1. tetragonal Hf3RhCo2 (P4/mmm), neutral antisite Co on the Hf sublattice (8-fold site), periodic cell with 24 atoms: r²SCAN+rVV10 density of states within about 0.4 eV of the Fermi level 0.514 states/eV per atom, spin polarisation near the Fermi level 42.89 %, net spin moment of the cell 11.77 μB, largest spin moment on one atom 2.208 μB
2. trigonal KLi2AcBi2 (P-3m1): HSE06 formation energy -0.83 eV/atom
3. ZrAuIn, (10-10) slab, ≈12-Å-thick layer with the outermost Au substituted by Pd, indices in the ordered crystal's lattice basis: r2SCAN work function 3.77 eV
4. AgSeO3, neutral O vacancy (3-fold site) in a sheet, 20-atom cell, μi = μi(pure element): r2SCAN formation energy -0.41 eV
5. tetragonal Ba2MnReO6 (I4/mmm): PBEsol lattice constant a 5.667 Å, lattice constant c 8.043 Å
6. trigonal Y2CN2O2 (P-3m1), Se-on-N substitution, 1 of 18 replaced: vdW-DF-C09 net spin moment of the cell 1 μB, largest spin moment on one atom 0.452 μB
7. orthorhombic Ti2VSi6 (C222), (001) surface plane, 6.5 Å thick: r2SCAN work function 3.64 eV
8. rhombohedral InGa3Sb4 (R3m), neutral In vacancy (site 2 of 2), periodic cell with 48 atoms: PBEsol mean outward shift of the defect site's first shell of neighbours -0.519 Å, largest shift of a host atom 0.540 Å
9. Ti2Ni3Cu (P-3m1), neutral Ni-on-Ti antisite, 36-atom cell, from the pure elements: PET-OMat-S (machine-learned potential) (remark: doubtful: the cells may differ in a second way, such as a distortion that only some of them made, so their differences needn't come from the stated change) formation energy 0.08 eV
10. monoclinic MgZn5SSe5 (Pm), neutral Se vacancy (site 2 of 5), 24-atom cell, μi = μi(pure element): PBEsol formation energy 3.76 eV
11. Hf2MoFe3 (R-3m), Re substituting for Mo, 1 in 4: PBEsol (remark: not the ground state) substitution energy -0.38 eV
12. tetragonal TiNb3C2N2 (I4/mmm), (100) surface plane, 4.4 Å thick: PBEsol calculated band gap 0.00 eV
13. trigonal Co2Ni3Cu (P-3m1): r2SCAN volume 10.7 Å³/atom
14. NaLi2TeF (P4/mmm): PET-MAD-S 1.6 (machine-learned potential) elastic Debye temperature 372.0 K
15. Ti2GaC MAX phase (P63/mmc), Pb substituting for Ti, 1 in 16: r2SCAN density of states within about 0.4 eV of the Fermi level 0.352 states/eV per atom
16. Cs2AgCl3 (Pnma), neutral H interstitial, 48-atom cell: PBEsol net spin moment of the cell 1 μB, largest spin moment on one atom 0.214 μB
17. Ga2MnWO8 (Cmmm), neutral H interstitial, 24-atom cell: r²SCAN+rVV10 net spin moment of the cell 7 μB, largest spin moment on one atom 3.338 μB
18. SrGaTaO5 (C2/c), (110) surface, 10.4 Å film: SCAN+rVV10 electron affinity 1.97 eV
19. tetragonal Ge2C (I4_1/amd), (110) surface plane, 3.7 Å thick: r2SCAN surface energy 1.56 J/m2
20. trigonal Zr2TiSe6 (P-31m), isolated sheet, 2 layers thick: HSE06+D3 ionization potential 5.92 eV
21. tetragonal Zr2RhPt3Si4 (P-4m2), neutral Si vacancy (site 3 of 3), periodic cell with 40 atoms: HSE12s density of states within about 0.4 eV of the Fermi level 0.268 states/eV per atom
22. CaTi2O4-type magnesium aluminium oxide, Bi-on-Mg substitution, 1 of 10 replaced: r2SCAN calculated widest gap near the Fermi level 4.765 eV, calculated gap between filled and empty levels 0.000 eV
23. tetragonal Hf4VN4 (I4/m): PBEsol+DMFT largest lasting moment of a d shell in the paramagnet 0.623 μB, largest instantaneous moment of a d shell 1.912 μB, mass enhancement of the quasiparticles 1.427
24. Sc2Co3Ga (R-3m), neutral Ga vacancy, 24-atom cell: PBEsol+DMFT largest lasting moment of a d shell in the paramagnet 0.487 μB, largest instantaneous moment of a d shell 1.500 μB
25. tetragonal NaLi2CrO4 (I-42m), neutral Cr vacancy, periodic cell with 32 atoms: r²SCAN+rVV10 net spin moment of the cell 4 μB, largest spin moment on one atom 0.655 μB
26. triclinic bismuth orthotantalate (P-1), Ge-on-Ta substitution (site 1 of 2), 1 of 4 replaced: HSE06 substitution energy 6.95 eV
27. rhombohedral Mg2HfCu9 (R-3m), Co-on-Cu substitution (site 1 of 3), 1 of 36 replaced: r2SCAN (remark: doubtful: the run may have ended in a false, metastable or unconverged electronic or spin state) density of states within about 0.4 eV of the Fermi level 0.501 states/eV per atom, net spin moment of the cell 0.000 μB, largest spin moment on one atom 0.002 μB
28. Ge5Si (P21), (001) surface, 11.8 Å film, hydrogen-capped: HSE12 calculated band gap 1.82 eV
29. monoclinic HfTi4C2N3 (C2/m), neutral antisite N on the C sublattice, 30-atom cell, μi = μi(pure element): rev-vdW-DF2 (remark: doubtful: it includes the strain energy of another functional's geometry) formation energy -1.83 eV
30. CoPt2 (I4/mmm): HSE06 (remark: doubtful: it includes the strain energy of another functional's geometry) formation energy -0.42 eV/atom
31. AuAg5Te8 (I-4), neutral Ag interstitial, 28-atom cell, from the pure elements: MACE-MPA-0 (machine-learned potential) formation energy -0.04 eV
32. rhombohedral Cs2K2ZnSb2 (R-3m), As-on-Sb substitution, 1 of 8 replaced: PBEsol calculated widest gap near the Fermi level 0.949 eV, calculated gap between filled and empty levels 0.949 eV